First-principles data

crystal  theory  remark  result
rhombohedral InSe(0001) on an Y2SiO5(10-1) substrate  r2SCAN+rVV10  -  work of separation 0.293 J m⁻²; d_min (film–substrate) 3.01 angstrom; interface dipole Δ -0.475 eV
ScPtSb(100) on a KCl(100) substrate  r2SCAN+rVV10  -  work of separation 0.550 J m⁻²; d_min (film–substrate) 3.02 angstrom; interface dipole Δ 2.27 eV
Nb3Te4(10-10) on a Cu(111) substrate, fit 2  r2SCAN+rVV10  -  work of separation 1.56 J m⁻²; d_min (film–substrate) 2.48 angstrom; contact potential difference -1.12 eV
AuSn4(001) on a hexagonal La(0001) substrate  r2SCAN+rVV10  -  work of separation 3.54 J m⁻²; d_min (film–substrate) 3.17 angstrom; contact potential difference 1.02 eV
HfS3(001) on a rhombohedral Al2O3(01-12) substrate  r2SCAN+rVV10  -  work of separation 0.396 J m⁻²; d_min (film–substrate) 2.91 angstrom; interface dipole Δ -0.490 eV
PtS(101) on a SnTe(100) substrate  r2SCAN+rVV10  -  work of separation 0.897 J m⁻²; d_min (film–substrate) 2.62 angstrom; interface dipole Δ 0.982 eV
P63mc ZnO(11-20) on Cm ScAl3N4(010) [wurtzite (11-20)]  r2SCAN+rVV10  -  work of separation 3.83 J m⁻²; d_min (film–substrate) 1.84 angstrom; interface dipole Δ 0.804 eV
SrNb2O6(101) on a CuAlS2(101) substrate  r2SCAN+rVV10  -  work of separation 1.13 J m⁻²; d_min (film–substrate) 1.75 angstrom; interface dipole Δ -1.31 eV
TlErS2(0001) on a CaAgP(0001) substrate  r2SCAN+rVV10  -  work of separation 1.20 J m⁻²; d_min (film–substrate) 2.80 angstrom; interface dipole Δ 0.654 eV
Immm Na2PtO2(001) on I-42d CuGaSe2(110)  r2SCAN+rVV10  -  work of separation 0.347 J m⁻²; d_min (film–substrate) 2.92 angstrom; interface dipole Δ -1.22 eV
NbSe3(10-1) on a RbYS2(0001) substrate  r2SCAN+rVV10  this method failed a lab check: work of separation  work of separation 0.308 J m⁻²
R3m KNO3(11-20) on P63mc PbI2(0001)  r2SCAN+rVV10  -  work of separation 0.162 J m⁻²; d_min (film–substrate) 3.44 angstrom; interface dipole Δ 0.0456 eV
Fm-3m Pt(111) on P4/mbm Hf3Ge2(110)  r2SCAN+rVV10  -  work of separation 5.19 J m⁻²; d_min (film–substrate) 2.37 angstrom; contact potential difference 1.40 eV
ZnSe(110) on an AlGaN2(100) [wurtzite (11-20)] substrate  r2SCAN+rVV10  -  work of separation 0.780 J m⁻²; d_min (film–substrate) 2.02 angstrom; interface dipole Δ 0.131 eV
P42/nmc Nb4O5(100) on F-43m CdS(110)  r2SCAN+rVV10  this method failed a lab check: work of separation  work of separation 1.68 J m⁻²
I41/amd GdVO4(110) on Pna21 CdP2(010)  r2SCAN+rVV10  -  work of separation 0.483 J m⁻²; d_min (film–substrate) 2.14 angstrom; interface dipole Δ 0.521 eV
P42/mnm CrO2(100) on I-42d AgAlTe2(110)  r2SCAN+rVV10  this method failed a lab check: work of separation  work of separation 0.993 J m⁻²
Ima2 Ba2In2O5(100) on Fd-3m Si(100)  r2SCAN+rVV10  -  work of separation 2.71 J m⁻²; d_min (film–substrate) 1.65 angstrom; interface dipole Δ -1.22 eV
SrRuO3(010) on a MgAs4(101) substrate  r2SCAN+rVV10  this method failed a lab check: work of separation  work of separation 1.88 J m⁻²
NaF(100) on a WSe2(0001) substrate  r2SCAN+rVV10  -  work of separation 0.246 J m⁻²; d_min (film–substrate) 3.21 angstrom; interface dipole Δ -0.0712 eV
Ba2TiO4(10-1) on a GaSb(110) substrate  r2SCAN+rVV10  -  work of separation 0.881 J m⁻²; d_min (film–substrate) 1.88 angstrom; interface dipole Δ -2.07 eV
Pm-3m SrMnO3(100) on I4/mmm SrO2(001)  r2SCAN+rVV10  -  work of separation 1.28 J m⁻²; d_min (film–substrate) 2.24 angstrom; interface dipole Δ 0.896 eV
Pm-3m MgPd(110) on C2/c SrSiO3(100), fit 3  r2SCAN+rVV10  this method failed a lab check: work of separation  work of separation 0.729 J m⁻²
NiGe(001) on a Tl(10-10) substrate  r2SCAN+rVV10  -  work of separation 1.56 J m⁻²; d_min (film–substrate) 2.69 angstrom; contact potential difference 0.873 eV